DFT results

## elementary step NH3(ads) + I(ads) → NH2(ads) + HI(ads) on the Al-terminated (100) surface of NiAl
optB88-vdW//rev-vdW-DF2 results
remark: not checked against measurements
Δ_rE for separately adsorbed species: 1.38 eV

## densified amorphous SiO2, reaction Si-O + NH3 → Si-NH2 + H-O of one molecule with one Si-O bond, lowest found in a search over such bonds
rev-vdW-DF2 on r²SCAN+rVV10 geometries results
remark: the same calculation in r2SCAN+rVV10 missed its lab check on reaction energies; the glass is a bond-switching model
reaction energy relative to the gas-phase molecule and the pristine glass (negative = exothermic): -0.12 eV

## reaction Hf(cyclo[CCHCHCHCH])(NH)Cl* → Hf(cyclo[CCHCHCHCH])(NH)* + Cl* on Hf/N-terminated HfN(100)
RPBE//rev-vdW-DF2 results
remark: this method puts whole depositions too far uphill
Δ_rE for separately adsorbed species: 0.32 eV

## decomposition of surface-bound NH3 to surface-bound NH2 and H on Rh(111) with 11.9 coadsorbed F atoms per nm², in-plane cell area 1.01 nm²
optB88-vdW//rev-vdW-DF2 results
remark: not checked against measurements; the layer rearranges into a higher form than its reference, and a lower one may exist
Δ_rE for separately adsorbed species: 2.30 eV

## elementary step *Al(CH3)3I + *MoO2I → *Al(CH3)2I + *MoO2(CH3)I on the Mo(111) surface
r²SCAN+rVV10//rev-vdW-DF2 results
remark: this method puts whole depositions too far uphill; a pose with a barely broken bond is lower
Δ_rE for separately adsorbed species: -1.49 eV

## Ge(111), with one H on each top Ge atom, etch step (*Ge)3GeH + F2(g) → (*Ge)2GeHF + *GeF (F2 breaking the Ge-Ge back bond), 1.25 nm² cell
r²SCAN+rVV10 results
remark: not checked against measurements
product energy minus the sum of the isolated reactant energies: -5.34 eV

## decomposition of surface-bound HCOOH to surface-bound COOH and H on Ru(0001) with 5.9 coadsorbed Cl atoms per nm², in-plane cell area 1.02 nm²
RPBE//rev-vdW-DF2 results
remark: not checked against measurements
Δ_rE for separately adsorbed species: -0.04 eV

## dissociation of adsorbed cyclo[CCHCHCHCH] into cyclo[CCCHCHCH]* and H* on Ir(100)
RPBE//rev-vdW-DF2 results
remark: not checked against measurements
Δ_rE for separately adsorbed species: -0.08 eV

## the reaction SiClI3* → SiI3* + Cl* on Co/Si-terminated CoSi2(110)
r²SCAN+rVV10//rev-vdW-DF2 results
remark: not checked against measurements
Δ_rE for separately adsorbed species: -1.26 eV

## reaction NH3(a) + F(a) → NH2(a) + HF(a) on Al-terminated (110) D0₂₃-ZrAl3
optB88-vdW//rev-vdW-DF2 results
remark: not checked against measurements
Δ_rE for separately adsorbed species: 1.05 eV

## the reaction SiH2I2* → SiH2I* + I* on Ni/Si-terminated NiSi(111) precovered with 7.8 Ni per nm², 1.16 nm² cell
rev-vdW-DF2 results
remark: not checked against measurements; the surface itself rearranges; an adsorbate has partly split; an adsorbed state may be short-lived; it may split as it lands; a bond is so stretched that an adsorbate may be little more than its pieces
Δ_rE for separately adsorbed species: -0.36 eV

## AlH(CH3)2* → Al(CH3)2* + H* step on Al-terminated Al3Ti(110) at a CH3CH(CH3)O precoverage of 3.6 nm⁻², in-plane cell area 1.4 nm²
optB88-vdW//rev-vdW-DF2 results
remark: this method puts whole depositions too far uphill; the layer rearranges into a higher form than its reference, and a lower one may exist; an adsorbed state may be short-lived
Δ_rE for separately adsorbed species: -0.61 eV

## carbon-doped oxide (SiCOH) with one CH3 for every three Si (amorphous Si30C10O55H30 model), reaction Si-O + CH3OH → Si-OCH3 + H-O of one molecule with one Si-O bond, for a single site chosen for its low-energy product, bond length 1.63 Å, the Si under attack bound to 3 O and 1 C and the departing O to 2 Si at 151° to that bond
rev-vdW-DF2 on r²SCAN+rVV10 geometries results
remark: the same calculation in r2SCAN+rVV10 missed its lab check on reaction energies; the glass is a bond-switching model
reaction energy relative to the gas-phase molecule and the pristine glass (negative = exothermic): -0.77 eV

## amorphous Si3N4 surface with 4.3 F/nm² and 4.3 NH/nm², etch step (*N)3SiF + HF(g) + HF(g) → (*N)2SiF2 + *NH + HF(g) (HF breaking the Si-N back bond, with a second HF as the proton's relay), Si site with initial bond lengths Si-F 1.58 Å and Si-N 1.73, 1.77, 1.80 Å, breaking the 1.80 Å bond, 1.16 nm² cell
rev-vdW-DF2//r²SCAN+rVV10 results
remark: not checked against measurements; its edge-sharing tetrahedra may be unusually reactive; one patch of a glass that a learned potential made; one site of one small amorphous model; the surface is metastable, as it has a lower form
ΔE (separated reactants → separated products): -1.81 eV
energy of reaction from infinitely separated reactants to surface-bound products prior to desorption: -2.45 eV
desorption energy E_des of the volatile product: 0.64 eV

## Si(100)-(2×1):H with one H per dimer atom, etch step (*Si)SiI3 → *SiI + SiI2(g) (SiI2 leaving; once the site has reacted with 2 HI), simulation cell of 1.18 nm²
RPBE//r²SCAN+rVV10 results
remark: not checked against measurements; may include the relief of strain in an etched pit
ΔE to the adsorbed products, before desorption: 0.39 eV

## dissociation of adsorbed SiH2Br2 into adsorbed SiH2Br and Br on Si/Ti-terminated C54 TiSi2(131) (a < b < c setting)
rev-vdW-DF2 results
remark: not checked against measurements; an adsorbate has partly split
Δ_rE for separately adsorbed species: -1.08 eV

## dissociation step *NH2NH → *NH2 + *NH on the (111) facet of Pt
r²SCAN+rVV10//rev-vdW-DF2 results
remark: not checked against measurements
Δ_rE for separately adsorbed species: -0.89 eV

## amorphous-phase La2O3, reaction La-O + H2 → La-H + H-O of one molecule with one La-O bond, single site chosen for a low-energy TS and product: bond length 2.39 Å, La under attack bound to 6 O, departing O bound to 3 La with angles of 105° and 106° to that bond
rev-vdW-DF2 on r²SCAN+rVV10 geometries results
remark: the same calculation in r2SCAN+rVV10 missed its lab check on reaction energies; a learned potential made the glass; other bonds change too; the search is unsure in glasses with a metal; the attacked bond doesn't fully break
reaction energy relative to the gas-phase molecule and the pristine glass (negative = exothermic): -0.68 eV

## reaction Ti(cyclo[CCHCHCHCH])(Cp)* → Ti(Cp)* + cyclo[CCHCHCHCH]* on N/Ti-terminated TiN(100)
rev-vdW-DF2 results
remark: this method puts whole depositions too far uphill
Δ_rE for separately adsorbed species: 1.68 eV

## the reaction SiCl2OCH3* → SiClOCH3* + Cl* on Si-terminated HfSi(210) (axes b < c < a)
r²SCAN+rVV10//rev-vdW-DF2 results
remark: not checked against measurements
Δ_rE for separately adsorbed species: -0.10 eV

## RuH2(PF3)4* dissociation into RuH2(PF3)3* and PF3* on the Al/Ru-terminated RuAl(110) surface
r²SCAN+rVV10//rev-vdW-DF2 results
remark: this method puts whole depositions too far uphill; a pose with a barely broken bond is lower; the slab's lower magnetic state isn't used
Δ_rE for separately adsorbed species: -3.04 eV

## the reaction CH2NCHCH* → CHCHN* + CH2* on Al-terminated Ni2Al3(10-11)
rev-vdW-DF2 results
remark: not checked against measurements
Δ_rE for separately adsorbed species: -0.79 eV

## otherwise uncovered (110) surface of GaAs, reaction CH3* + H* → CH4(g) (recombinative desorption) at two bonded surface atoms (Ga-CH3 and Bi-H), A = 1.35 nm² per surface cell
ωB97M-V//r²SCAN+rVV10 results
remark: not checked against measurements
reaction energy including product desorption: -0.72 eV
ΔE_rxn (adsorbed products, before desorption): -0.93 eV
energy of desorption of the gaseous product: 0.21 eV

## reaction ZrCpCl3* → Zr(cyclo[CCHCHCHCH])Cl3* + H* on Si-terminated ZrSi2(021) (axes c < a < b)
RPBE//rev-vdW-DF2 results
remark: this method puts whole depositions too far uphill
Δ_rE for separately adsorbed species: -0.17 eV